Compound, Symmetry, Case, Method, Displacement d_max of the most displaced host atom [Å]
scheelite SrWO4, I4_1/a, "W_i^0 center, 24-atom host supercell", GGA-PBEsol, 0.468
TiGeSi, Fdd2, "neutral H interstitial, 36-atom cell", GGA-PBEsol, 0.161
hR6-CaSi2, -, "Si_i^0 center, 24-atom host supercell", r²SCAN, 1.348
Zn2SSe, P3m1, "Zn_i^0 center, 36-atom host supercell", GGA-PBEsol, 0.133